First-principles data

formula & space group & system & theory & remark & calculated bandgap [eV] & experiment \\
\hline
SRO & No. 140 & +0.75% biaxial strain in the (001) plane & PW91 & - & 0.00 & unstrained SrRuO3 (Pnma): band gap = 0 eV (a metal, no gap) \\
monoclinic Ga2YBN4 & No. 8 & - & HSEsol & - & 2.31 & - \\
MgZnO2 & Cm & +1.5% biaxial strain in the (001) plane & mBJ & - & 3.70 & Mg0.5Zn0.5O (alloy): band gap = 4.5 eV (film) \\
CoNi$_3$Si$_8$ & No. 65 & +3% biaxial strain in the (001) plane, other dimensions held & PBE & - & 0.00 & - \\
CrPtS4 & P2/m & +3% biaxial strain in the (100) plane, other dimensions held & vdW-DF-cx & - & 0.00 & - \\
cadmium metastannate & No. 12 & - & LDA & doubtful: it relaxed to a cell whose proportions differ from the given one's by over 8% & 0.27 & CdSnO3 (perovskite): band gap = 3.0 eV \\
YAl$_3$N$_4$ & No. 65 & - & GLLB-SC & - & 3.63 & - \\
Ag$_2$PtH$_4$ & No. 139 & - & r2SCAN & - & 0.00 & - \\